Calculated properties

## MgZn2Se3 in P3m1, no. 156, neutral Mg-site vacancy (V_Mg), supercell of 24 atoms
DFT-PBEsol results
remark: doubtful: the moment doesn't fit the electron count, so bands are partly filled on this k-mesh
total spin moment per cell: 0.776 μB
largest local magnetic moment (spin contribution): 0.097 μB